Compound & Symmetry & Case & Theory & Remark & Substitution energy [eV] \\
\hline
SbTe & P-3m1, No. 164 & Pt dopant on a Sb site (site 3 of 3), site fraction 1/18 & rVV10 & doubtful & 0.65 \\
ScZnGaO4 & Imma & Mg substituting for Ga, 1 in 4 & PET-OMat-S (machine-learned potential) & - & -0.11 \\
γ-MoC & P-6m2 & Lu substituting for Mo, 1 in 18 & DFT-r2SCAN & - & 2.34 \\
Al12W & Im-3, No. 204 & Si dopant on an Al site, site fraction 1/24 & DFT-HSE06 & doubtful & 0.22 \\
ordered Hg0.75Zn0.25Se & I-42m, No. 121 & Al dopant on a Hg site (site 2 of 2), site fraction 1/12 & PET-OMat-S (machine-learned potential) & - & -1.37 \\
Au3Ge4La2Pd & P4mm, No. 99 & Ag dopant on an Au site (5-fold site), site fraction 1/12 & DFT-HSE06 & doubtful: it includes the strain energy of another functional's geometry & 0.74 \\
Au5Ga2Ge2 & C2/m & Zn substituting for Ga, 1 in 6 & PET-OMat-S (machine-learned potential) & - & 0.01 \\
MoSi2-type AlAu2 & - & Pt dopant on an Al site, site fraction 1/9 & MACE-MPA-0 (machine-learned potential) & - & 0.82 \\
FeGeNi6 & P4/mmm, No. 123 & Co dopant on a Fe site, site fraction 1/4 & DFT-r2SCAN & - & 0.66 \\
K2NaInP2 & C2/c & S substituting for P, 1 in 8 & DFT-PBEsol & - & -0.59 \\
CaIrO4 & P21/c & Ru substituting for Ir, 1 in 4 & DFT-PBEsol & doubtful: two programs disagree under PBEsol & -0.69 \\
Ru2Si & Pnma & Mn substituting for Ru (site 2 of 2), 1 in 16 & DFT-HSE06 & doubtful: it includes the strain energy of another functional's geometry & 0.33 \\
GaPtSc & P-6m2, No. 187 & Mg dopant on a Sc site, site fraction 1/12 & MACE-MPA-0 (machine-learned potential) & - & 1.04 \\
Cr3Ge & Pm-3n & Si substituting for Ge, 1 in 8 & DFT-r2SCAN & - & -0.96 \\
MoSb4V & Cm, No. 8 & Bi dopant on a Sb site (next to 2 Mo, 3 Sb and 1 V), site fraction 1/24 & N12 & - & 0.84 \\
Ir2Si & Pnma & As substituting for Si, 1 in 8 & PET-OMAD-S (machine-learned potential) & - & 1.90 \\
Sb2Se2Te & R3m, No. 160 & P dopant on a Sb site (next to 3 Se and 3 Te), site fraction 1/14 & PET-MAD-S 1.6+D3(BJ) (machine-learned potential) & - & 0.83 \\
Ca2RuAgO6 & R3 & Sr substituting for Ca (site 1 of 2), 1 in 14 & PET-OMat-S (machine-learned potential) & - & 0.25 \\
In4SSe2Te3 & Cm, No. 8 & Sb dopant on a Te site (site 1 of 3), site fraction 1/9 & SOGGA & doubtful: it includes the strain energy of another functional's geometry & 0.64 \\
ordered Ge0.6Si0.4 & C2/c, No. 15 & Ga dopant on a Ge site (site 1 of 3), site fraction 1/18 & DFT-r2SCAN & - & 0.41 \\
TiNiSb & F-43m & Cu substituting for Ni, 1 in 8 & DFT-HSE06 & doubtful: it includes the strain energy of another functional's geometry & 1.78 \\
CdSeTe5Zn5 & P3m1, No. 156 & I dopant on a Se site, site fraction 1/4 & DFT-r2SCAN & - & 1.71 \\
AgHfPd2 & P4/mmm, No. 123 & Sc dopant on a Hf site, site fraction 1/8 & DFT-HSE06 & - & -0.59 \\
wolframite-type scandium niobate & - & Ru dopant on a Sc site, site fraction 1/4 & DFT-PBEsol & - & 7.88 \\
GaScTa & P4/nmm, No. 129 & Sn dopant on a Ga site, site fraction 1/8 & LAK & doubtful: it includes the strain energy of another functional's geometry & 0.30 \\
AuGaPt6 & P4/mmm, No. 123 & Ag dopant on an Au site, site fraction 1/4 & DFT-r2SCAN & - & -0.17 \\
MoTa6 & I4/mmm, No. 139 & Sn dopant on a Ta site (site 2 of 3), site fraction 1/30 & DFT-PBEsol & - & -0.13 \\
SnB4O7 & Pmn21 & Ga substituting for B (site 1 of 2), 1 in 16 & DFT-r2SCAN & - & 2.51 \\
Au2BiSr2 & P4/mbm, No. 127 & Cu dopant on an Au site, site fraction 1/12 & PET-MAD-S 1.6 (machine-learned potential) & - & 1.10 \\
Zn4Se3Te & Pmm2 & Br substituting for Te, 1 in 4 & SevenNet-l3i5+D3(BJ) (machine-learned potential) & - & -0.47 \\
As3Ga5InP3 & Pmm2, No. 25 & Si dopant on an As site (site 1 of 2), site fraction 1/6 & DFT-r2SCAN & - & 1.69 \\
niggliite (PtSn) & - & Hf dopant on a Sn site, site fraction 1/16 & DFT-r2SCAN & - & -0.99 \\